| compound | space group | functional | volume [Å^3/atom] |
|---|---|---|---|
| Ba<sub>3</sub>GeO<sub>5</sub> | I4/mcm | PBE | 18 |